Computed values

Within DFT (PBE), a B_C center (next to 3 Ti and 3 Zr) in ZrTi2C3 (P-3m1) (substitution level 1/12) is found to have a density of states within about 0.4 eV of the Fermi level of 0.195 states/eV per atom.
Zn substituting for Al (next to 2 N) in In2Al2N3P (Pmm2) (1 in 8) was studied in optB88-vdW, where its density of states within about 0.4 eV of the Fermi level equals 0.088 states/eV per atom.
A Vac_W^{0} center in W (Im-3m) (32-atom supercell) was studied in revTPSS, where its density of states within about 0.4 eV of the Fermi level equals 0.469 states/eV per atom.
A Cd_Al center in NiAl2 (P-3m1) (doped with 12.5% cadmium) was studied in WC, where its density of states within about 0.4 eV of the Fermi level equals 0.449 states/eV per atom.
A Bi_Te center (site 4 of 5) in In2Sb2SeTe5 (Cm) (doped with 20% bismuth) was studied in PBE+D3(BJ), where its density of states within about 0.4 eV of the Fermi level equals 0.366 states/eV per atom.
An Au_Mg center (14-fold site) in K2Mg5Sn3 (I4/mmm) (doped with 20% gold) was studied in r2SCAN meta-GGA, where its density of states within about 0.4 eV of the Fermi level equals 0.374 states/eV per atom.
Within DFT-LDA, 1T-TiSe2 (P-3m1) is found to have a density of states within about 0.4 eV of the Fermi level of 0.324 states/eV per atom.
Within RPBE, a Ge_As center (8-fold site) in Zn4ZrP2As2 (P4/mmm) (doped with 25% germanium) is found to have a density of states within about 0.4 eV of the Fermi level of 0.214 states/eV per atom.
Within DFT (PBE), a Vac_Cu^{0} center in CuO (P42/mmc) (32-atom supercell) is found to have a density of states within about 0.4 eV of the Fermi level of 0.548 states/eV per atom.
L10 PtPd (P4/mmm) (-0.5% biaxial strain in the (001) plane) was studied in DFT (PBEsol) (remark: doubtful), where its density of states within about 0.4 eV of the Fermi level equals 1.525 states/eV per atom.
A Vac_Ta^{0} center in TaW2MoN4 (P3m1) (32-atom supercell) was studied in DFT (PBE), where its density of states within about 0.4 eV of the Fermi level equals 0.488 states/eV per atom.
Within r2SCAN meta-GGA, a P_S center in a sheet of TaS2 (substitution level 1/24) is found to have a density of states within about 0.4 eV of the Fermi level of 0.436 states/eV per atom.